DFT results

substitutional Mn on the Ni site at the Σ5(210)[001] symmetric tilt grain boundary of CsCl-type NiAl, number of solute atoms per unit GB area = 1.36 nm⁻² by PBEsol + Landauer transport (remark: the same calculation in r2SCAN missed its lab check on pure metals' clean boundaries; what a magnetic solute adds depends strongly on the functional; may not be converged) => spin-up specific resistance 1.56 fΩ m², spin-down RA product 2.18 fΩ m²
substitutional Co (on Si) at the (101) twin interface in Strukturbericht C54 TiSi₂, 1.24 solute atoms per nm², with a the shortest axis and c the longest by PBEsol + Landauer transport (remark: the same calculation in r2SCAN missed its lab check on pure metals' clean boundaries; what a magnetic solute adds depends strongly on the functional; the functionals differ on the solute's moment; may not be converged) => spin-up specific resistance 2.16 fΩ m², spin-down RA product 2.35 fΩ m²
Co in fcc Ir (at the Σ3 (112)[11̄0] STGB), substituted for Ir, areal solute concentration 1.38 atoms/nm² by LDA + Landauer transport (remark: the same calculation in r2SCAN missed its lab check on pure metals' clean boundaries; what a magnetic solute adds depends strongly on the functional; may not be converged) => spin-up specific resistance 1.19 fΩ m², spin-down RA product 1.14 fΩ m²
Mn-for-Si substitution at the (111) twin boundary of MnP-structure NiSi, number of solute atoms per unit GB area = 2.63 nm⁻² by LDA + Landauer transport (remark: the same calculation in r2SCAN missed its lab check on pure metals' clean boundaries; the solute hardly binds there; the solute's site lies off the boundary plane; the solute changed the boundary's structure; what a magnetic solute adds depends strongly on the functional; may not be converged) => spin-up specific resistance 3.35 fΩ m², spin-down RA product 3.66 fΩ m²